DFT results

single C atom on a pristine freestanding 1H-WS2 monolayer
functional: RPBE-D3(0) on r2SCAN+rVV10 geometries
remark: r2SCAN+rVV10 missed the one such barrier measured; the top is a crossing of two spin states, not a saddle; partly strain, at r2SCAN+rVV10's lattice constant
saddle-point energy for passage through the sheet relative to the isolated atom: -1.00 eV

fluorinated β-Ga2O3(010) slab with terminal F at 2.9 per nm² and bridging F at 8.7 per nm², Cl atom (bonded to 2 Ga of the surface) of reacted HfCl4 (split into Cl3Hf (on F and Ga) and Cl (on Ga)), 0.73 nm⁻² coverage
functional: PBEsol ΔSCF on r2SCAN+rVV10 geometries
remark: not checked against measurements; the surface is metastable, as it has a lower form; other products may be lower
Cl 2p3/2 BE shift (reference: Cl attached to Hf in HfCl4 vapor): -0.20 eV